Calculated properties

| compound | system | theory | remark | core-level Ru 3d5/2 binding energy (from the Fermi level, calibrated to one measured line) [eV] | core-level Ru 3d5/2 binding-energy shift (relative to the substrate's own line) [eV] |
|---|---|---|---|---|---|
| Ru(0001), with a full layer of H in fcc hollows | surface Ru atom (bonded to 2 H and 9 Ru; level with the adsorbate-free surface's top heavy atom; one of 2 alike) beside reacted hexafluorobutadiene (turned into C4HF6 (with H from the slab, on Ru)), coverage 0.99 per nm² | PBEsol ΔSCF on r2SCAN+rVV10 geometries | its lab check passed, but had no case like this; other products may be lower | 279.72 | -0.28 |